RhCl(PF3)(ads) → RhCl(ads) + PF3(ads) on mixed-terminated (Al/Rh) RhAl(110); rev-vdW-DF2; Rh-P distance in the transition state (breaking bond): 3.08 Å; magnitude of the transition state's imaginary frequency (rigid slab): 15 cm-1; net Bader charge on the adsorbate in the transition state: -1.22 e; zero-point correction to the forward barrier: -0.01 eV
decomposition of adsorbed RhCl(PF3) to adsorbed RhCl and adsorbed PF3 on Rh(111) with 6.0 preadsorbed N atoms per nm², surface cell area 1.01 nm²; rev-vdW-DF2 (remark: the layer has a lower arrangement that the search missed); Rh-P distance in the transition state (breaking bond): 2.38 Å; magnitude of the transition state's imaginary frequency (rigid slab): 63 cm-1; net Bader charge on the adsorbate in the transition state: 0.11 e; zero-point correction to the forward barrier: -0.02 eV